DFT results

When a neutral missing As atom (v_As) (site 1 of 6) in Al5In2As6Sb [Cm, #8] (42-atom cell) is calculated with EV93, the largest spin moment on one atom is 0.077 μB. When the (001) surface of Cr2AgS4 [C2/m] (10.5 Å film) is calculated with HSE12, the largest spin moment on one atom is 2.840 μB.